Simulation summary

bare TiN(100), trimethylindium adsorbed on a full inhibitor layer of aniline (bound by aniline → C6H6N* + ½ H2; 4.5 per nm²), less one molecule per cell,, 1.78 nm² cell, gas at 10 Pa | transition-state theory on r2SCAN+rVV10 (remark: not checked against measurements; with estimated vibrations) | base-10 logarithm of the equilibrium fractional coverage of the intact adsorbate at 250 °C, without reactions -4.6
a-HfO2 with a surface OH coverage of 6.7 per nm², GaCl3 adsorbed on a full inhibitor layer of aniline (bound by aniline + OH* → C6H6N* + H2O; 4.2 per nm²), 1.19 nm² cell | transition-state theory on r2SCAN+rVV10 (remark: not checked against measurements; one patch of a glass that a learned potential made; with estimated vibrations) | kB T² d ln k_des/dT for molecular desorption at 250 °C 1.08 eV | log10 of the pre-exponential factor for molecular desorption in s⁻¹ at 250 °C 18.2 | log10[k_des,mol (s⁻¹)] at 150 °C 5.3 | log10[k_des,mol (s⁻¹)] at 250 °C 7.7 | log10[k_des,mol (s⁻¹)] at 350 °C 9.4
dried a-SiO2 substrate with strained Si exposed at the surface and free OH at 1.4 groups/nm², bis(ethylcyclopentadienyl)ruthenium adsorbed on a full inhibitor layer of (dimethylamino)trimethylsilane (bound by SiMe3(NMe2) → SiC3H9* + C2H6N*; 0.7 per nm²), 1.45 nm² cell | transition-state theory on rev-vdW-DF2//r2SCAN+rVV10 (remark: not checked against measurements; one patch of a glass that a learned potential made; the slab has a lower form; with estimated vibrations) | kB T² d ln k_des/dT for molecular desorption at 250 °C 0.85 eV | log10[k_des,mol (s⁻¹)] at 150 °C 8.1 | log10[k_des,mol (s⁻¹)] at 250 °C 10.0 | log10[k_des,mol (s⁻¹)] at 350 °C 11.3
clean W(110), reaction C4H11O3Si* + H2O → Si(nBu)(OH)3 + OH* at a full inhibitor layer of butyltrihydroxysilane (bound by Si(nBu)(OH)3 → SiC4H11O3* + ½ H2; 5.4 per nm²), 1.48 nm² cell | rev-vdW-DF2//r2SCAN+rVV10 (remark: r2SCAN+rVV10 missed its lab check on layers' densities and losses; other bonds change too) | ΔE_rxn (separated reactants → separated products) 1.95 eV
bare Ru(0001), reaction Ru(tmm)(CO)3 → Ru(tmm)(CO)2* + CO* (Ru(tmm)(CO)3 = tricarbonyl(trimethylenemethane)ruthenium) at a full inhibitor layer of pinacolborane (bound by HBpin → BC6H12O2* + ½ H2; 2.5 per nm²), less one molecule per cell,, 1.57 nm² cell | r2SCAN+rVV10 (remark: not checked against measurements; from a constrained structure, not a true saddle) | ETS relative to the separated reactants -4.08 eV | Ea from the adsorbed state 0.01 eV | transition-state destabilization by the inhibitor (positive if raised), inhibited minus uninhibited surface at their respective best sites -0.14 eV
Si(100)-(2×1), with one H on each dimer atom, carrying the product of Mo(PhEt)2 → Mo(PhEt)* + PhEt (with further changes of bonds), reaction MoH2(PhEt)* + H2 → MoH2(H2)* + PhEt, 1.18 nm² cell | optB88-vdW//r2SCAN+rVV10 (remark: not checked against measurements; a lower path may exist; the precursor's own reaction is doubtful; the products lie above the transition state) | Ea from the adsorbed state 1.76 eV | ETS relative to the separated reactants 1.67 eV
bare Cu(111), reaction [C5H7N2]* + Ru(tmm)(CO)3 → [C5H7N2]Ru(tmm)(CO)2* + CO (Ru(tmm)(CO)3 = tricarbonyl(trimethylenemethane)ruthenium) at a full inhibitor layer of 1,3-dimethylimidazol-2-ylidene (bound by IMe → C5H7N2* + ½ H2; 3.4 per nm²), less one molecule per cell,, 1.48 nm² cell, gas at 10 Pa | transition-state theory on optB88-vdW//r2SCAN+rVV10 (remark: not checked against measurements; from a constrained structure, not a true saddle; with estimated vibrations) | common logarithm of the forward reaction rate coefficient (per second, from the adsorbed state) at 250 °C -19.0